MnHfN2 [P3m1] was studied in r2SCAN, where its gain of a spin spiral over the lowest collinear order equals 27 meV per magnetic atom, its twist of the spin spiral equals 742 ° per nm, its period of the spin spiral equals 5 Å and its angle from collinear of the spiral's nearest spins that turn equals 60 °.
SiB2O5 [I-4] was studied in r2SCAN, where its energy of formation equals -2.66 eV per atom.
LuAgF4 [I4/mcm] (gap: HSE06, wavelength: 589, thickness: 500) was studied in r²SCAN with independent particles and HSE06's gap, at 589 nm, where its refractive index at 589 nm, if that lies below the direct gap equals 1.62 and its birefringence at 589 nm, if that lies below the direct gap equals 0.007.
Within r²SCAN+rVV10, Li2Mn4Se5 [I-4] is found to have a largest atomic moment of 4.24 μB, a magnetisation of 0.00 T and a lead of parallel spins over the best other order of -119 meV per magnetic atom.
In the lab, MnI2 (P-3m1) shows a density of 5.01 g/cm³. MnI2 [Pnnm] was studied in r²SCAN+U, where its density equals 4.85 g/cm³ and its energy above competing phases equals 21 meV/atom.
Within PBE, ThMn12-type TiBe12 is found to have a net moment of 0.00 μB per atom.
Within r²SCAN+U, Li3Fe2O5 [P-1] is found to have a calculated band gap of 0.62 eV.
Within PBEsol, TiCrAs2 [P-6m2] is found to have an energy of formation of -0.57 eV per atom.
BaGeO3 [P212121] was studied in PBE, where its volume equals 17.6 Å³ per atom.
AgSO4 [C2/c] was studied in HSE06, where its energy of formation equals -0.93 eV per atom.
cubic CsGeCl3 [Pm-3m] was studied in HSE06, where its calculated least direct gap equals 1.26 eV.
Within r2SCAN, RaMn2Bi2 [I4/mmm] is found to have a largest atomic moment of 4.30 μB, a magnetisation of 0.00 T and a lead of parallel spins over the best other order of -256 meV per magnetic atom.
As measured, Sb2O5 (C2/c) has a cohesive energy of 4.2 eV per atom. Within AFQMC on cohesion (with the RPA's size correction), Sb2O5 [C2/c] is found to have a cohesive energy by AFQMC of 4.13 eV per atom and a share of the cohesive energy that comes from correlation of 57 %.
Within r²SCAN+rVV10, CrOCl [I4/m] is found to have a net moment of 1.00 μB per atom.
Cs4BiSbCl12 [R-3m] was studied in r²SCAN+rVV10, where its volume equals 31.1 Å³ per atom.
WCl3 [Pm-3m] was studied in r²SCAN+rVV10, where its calculated least direct gap equals 0.98 eV.
Within r2SCAN, CeU4N5 [R-3m] is found to have an energy of formation of -1.55 eV per atom.
Experimentally, HgO (montroydite, Pnma) has a formation enthalpy of -21.71 kcal/mol, or -0.4707 eV/atom (red form). HgO [Ibca] was studied in r²SCAN+D4, where its energy of formation equals -0.36 eV per atom.
Within PBE, CsAg [Pm-3m] is found to have a calculated band gap of 0.00 eV.
Measurements on SrH2 (Pnma) find a cohesive energy of 2.69 eV per atom. Measurements on SrH2 (orthorhombic, Pnma) find a density of 3.26 g/cm³. Within r2SCAN, SrH2 [P63/mmc] is found to have a density of 3.58 g/cm³, an energy above competing phases of 45 meV/atom and a cohesive energy of 2.77 eV/atom.
Within r2SCAN, Sr2PtGeO6 [I4/m] is found to have a volume of 11.8 Å³ per atom.
Within PBE, SrPt5 [P6/mmm] is found to have a net moment of 0.00 μB per atom.
HfZrI6 [P31m] was studied in HSE06 with spin-orbit coupling, where its excess of the least direct gap over the band gap by HSE06 with spin-orbit coupling equals 0.19 eV and its narrowing of HSE06's band gap by spin-orbit coupling equals 0.01 eV.
BeNiF5 [P1] was studied in r²SCAN+U, where its volume equals 10.2 Å³ per atom.